Sb2Te2S [#160] by HSE06@PBE => calculated Eg 0.58 eV
ordered Ta0.5Nb0.5C [#187], -2.4% (0001) biaxial strain by r²SCAN+SOC => calculated Eg 0.00 eV